DFT results

compound; case; theory; remark; result
[Ge(H2PO4)2(OH)3]⁻ dissolved in water; "trigonal bipyramidal, singlet, ligand bound by 2 phosphoryl O, protonated at phosphoryl O ×4; ligand, in any protonation state: phosphate"; B3LYP-D4/C-PCM with no outer waters; -; "minimum bond length between Ge and the ligand's phosphoryl O 1.930 angstrom; longest Ge–O_phosphoryl bond length 1.947 angstrom; shortest distance from Ge to a coordinated hydroxide oxygen 1.780 angstrom; max. germanium–hydroxide bond length r(Ge–OH) 1.812 angstrom"
amorphous phase of In-Ga-Zn-O with 4:1:1 cation stoichiometry; 12 Ga atoms, pristine, quenched model 6; DFT (r2SCAN); "not checked against measurements; a learned potential made the glass"; "width (standard deviation) of the distribution of initial-state 1s shifts over gallium atoms 0.13 eV; minimum minus mean Ga 1s binding energy in the initial-state approximation -0.28 eV; maximum initial-state Ga 1s binding-energy shift relative to the mean over these atoms 0.14 eV"